Ba4N2HBr (R-3m), -1.5% biaxial strain in the (0001) plane / PET-OMat-S (machine-learned potential) / strain energy 2.845 meV/atom / average in-plane stress (σ_xx + σ_yy)/2 (tensile > 0) -1.133 GPa
rhombohedral RbCsHCl (No. 160), biaxial ε_∥ = -0.8%, (0001) plane / GGA-PBEsol / strain energy 0.261 meV/atom / average in-plane stress (σ_xx + σ_yy)/2 (tensile > 0) -0.158 GPa
8H-silicon carbide, -1.5% axial strain in the [1-100] direction / PET-OMAD-S (machine-learned potential) / strain energy 3.186 meV/atom / longitudinal stress in uniaxial tension (+) or compression (−) -6.582 GPa
monoclinic HfCaNa2Te4 (No. 10), biaxial ε_∥ = -2.4%, (001) plane / GGA-PBEsol / strain energy 7.139 meV/atom / average in-plane stress (σ_xx + σ_yy)/2 (tensile > 0) -1.608 GPa
cubic Laves phase Cr2Nb, -1.2% axial strain in the [110] direction / PET-OMat-S (machine-learned potential) / strain energy 1.067 meV/atom / longitudinal stress in uniaxial tension (+) or compression (−) -2.036 GPa
θ-aluminium oxide, biaxial ε_∥ = +2%, (001) plane / rigid-ion Morse (force field) / strain energy 7.923 meV/atom / average in-plane stress (σ_xx + σ_yy)/2 (tensile > 0) 7.216 GPa
tetragonal B2NP (No. 115), biaxial ε_∥ = -1.5%, (110) plane / PET-OMat-S (machine-learned potential) / strain energy 6.652 meV/atom / average in-plane stress (σ_xx + σ_yy)/2 (tensile > 0) -8.350 GPa
BaCa3S4 (Cmmm), +3% shear strain between [001] and [100] / GGA-PBEsol / strain energy 3.584 meV/atom / shear stress component 1.551 GPa